When the dissociation of adsorbed MoO2Br2 into adsorbed MoO2Br and Br on Al-precovered Mo(110) (14.3 Al atoms per nm²) (slab area 1.12 × 10⁻¹⁴ cm² per cell) is calculated with harmonic transition-state theory on RPBE//rev-vdW-DF2 (remark: may be too fast, as any rise to the separated fragments isn't counted), the common logarithm of the reaction probability per molecule striking the surface from the gas at 300 °C is 0.0.
We ran harmonic transition-state theory on optB88-vdW//rev-vdW-DF2 on the reaction Ru(cod)(CO)3* → Ru(CO)3* + cod* on Ru(0001) precovered with 7.5 CO per nm² (1.59 nm² cell, cod: 1,5-cyclooctadiene) (remark: the same calculation in rev-vdW-DF2 missed its lab check on clean surfaces' barriers; only an estimate, as no saddle converged; may be too fast, as any rise to the separated fragments isn't counted) and found that its base-10 logarithm of the reaction probability per incident gas molecule at 300 °C, if not blocked by the layer is -0.7.